DFT results

Q: What does r²SCAN give for Mg3 S2 Te1 (P6₁)?
A: The volume is 25.9 Å^3/atom.